| crystal | space group | functional | θ_D^el [K] | expt. |
|---|---|---|---|---|
| Ga3P2As | Imm2 | GFN1-xTB (tight binding) | 337.6 | - |
| AuIn2 | P-3m1 | PBEsol | 138.5 | AuIn2 (Fm-3m): Debye temperature 187 K |
| mercuric fluoride | Fm-3m | revPBE+D3 | 236.0 | - |
| B3 magnesium oxide | - | SevenNet-0 (machine-learned potential) | 590.5 | MgO (Fm-3m): Debye temperature 946 K (limit as T approaches 0 K) |
| ordered ZnS0.625Se0.375 | P3m1 | PBEsol | 318.8 | - |
| zinc silicon nitride | P3m1 | LDA | 690.0 | - |
| Ti2VPt | Fm-3m | PBEsol | 367.7 | - |
| Ga3AlN2P2 | Cm | PET-MAD-S 1.6 (machine-learned potential) | 497.9 | - |